Computed values

r2SCAN predicts that SF2 (P42/mnm) has a calculated band gap of 1.2 eV. r2SCAN predicts that the (103) surface of manganese gallium arsenide (MnGaAs2) (I-42d, no. 122) has an E_vac − EF of 5.1 eV. r2SCAN gives intermetallic SrYPd2Bi3 (P-4m2, no. 115) a cell volume per atom of 29 Å³ per atom. the learned potential PET-MAD, at its own relaxed structure and not DFT's predicts that molybdenum germanide (Mo9Ge7) (Cm, no. 8) has a mean atomic volume of the MLFF-optimized structure of 15.28 Å³ per atom, a MLFF-predicted E_form after MLFF relaxation of -0.009 eV per atom and an energy relative to competing phases from a machine-learning potential at its own optimized geometries of 137 meV atom⁻¹. PET-OMat, harmonic, on a structure that the potential relaxed and DFT didn't predicts that intermetallic NdHfAl2 (R-3m, no. 166) has a lowest Γ-point optical phonon frequency from a machine-learned potential (negative if imaginary) of 26 cm^-1, a MLIP highest zone-center phonon frequency without the non-analytical correction of 413 cm^-1, a lowest cell-doubling zone-boundary phonon frequency (MLIP, imaginary modes shown as negative) of 10 cm^-1, a wavenumber of the largest imaginary mode from a machine-learned force field (written as negative, 0 if absent) of 0 cm^-1, a maximum phonon frequency (machine-learning potential) of 413 cm^-1 and a mean phonon frequency ⟨ω⟩ (MLIP) of 163 cm^-1. PBEsol gives palladium vanadium selenide (PdVSe4) (P-3m1, no. 164) a cell volume per atom of 20 Å³ per atom. r2SCAN predicts that the (001) surface of NiPd2Zn (P4/mmm) has an E_vac − EF of 4.2 eV. r2SCAN predicts that intermetallic Ni2PdCu (P4/mmm, no. 123) has a density of 9.99 g/cm³, an energy relative to competing phases of 96 meV atom⁻¹, a cohesive energy (E_coh) of 4.29 eV per atom and an electronic density of states at the Fermi level N(EF) of 0.74 per eV per atom. r2SCAN predicts that YNbO3 (I4/mmm) has a magnetic moment per atom of 0.0 μB per atom. r2SCAN gives SrSiAs2 (I-42d, no. 122) an enthalpy of formation of -0.8 eV per atom. r2SCAN predicts that Ba3Mn2Sc2Si2O5 (I4/mmm, no. 139) has a cell volume per atom of 18 Å³ per atom. r2SCAN+rVV10 gives hafnium tin oxide (HfSn3O5) (P21/c, no. 14) a calculated minimum vertical gap between the valence and conduction bands of 0.17 eV. r2SCAN+rVV10 gives Sn3GeTe4 (I-43m, no. 217) an enthalpy of formation of -0.2 eV per atom. r2SCAN+U+rVV10 gives Fe9(OH)27·5H2O (P1, no. 1) an enthalpy of formation of -1.2 eV per atom. r2SCAN+rVV10 predicts that Pr2B4O8ICl (P1) has a modulus of rigidity of 32 GPa and a Young's modulus E of 81 GPa. r2SCAN+rVV10 predicts that Ge2WO7 (P21, no. 4) has a calculated minimum vertical gap between the valence and conduction bands of 1.31 eV. r2SCAN+rVV10 gives HfSbSiSe6 (P21/c, no. 14) a density of 5.65 g/cm³, an energy relative to competing phases of 28 meV atom⁻¹, a cohesive energy (E_coh) of 4.13 eV per atom and an electronic density of states at the Fermi level N(EF) of 0.13 per eV per atom. HSE06 predicts that YBO3 (R-3c) has a calculated minimum vertical gap between the valence and conduction bands of 7.08 eV. r2SCAN predicts that the (10-1) MoB2O6 surface (P1, no. 1) (remark: may be polar) has a surface energy γ of 0.6 J m-2. r2SCAN predicts that ruthenium carbide (Ru4C) (R-3m, no. 166) has a cell volume per atom of 12 Å³ per atom. HSE06 predicts that Na4InO2F3 (R-3m, no. 166) has a calculated minimum vertical gap between the valence and conduction bands of 4.26 eV and a calculated energy gap including spin-orbit interaction of 4.26 eV. r2SCAN predicts that Hf2Zr2Mn6InGa (P2, no. 3) has an enthalpy of formation of -0.3 eV per atom. r2SCAN predicts that SrHgHf2O6 (Cmcm) has a bulk modulus K of 179 GPa. r2SCAN gives lanthanum iron antimonide (LaFe4Sb12) (Im-3, no. 204) an enthalpy of formation of -0.1 eV per atom.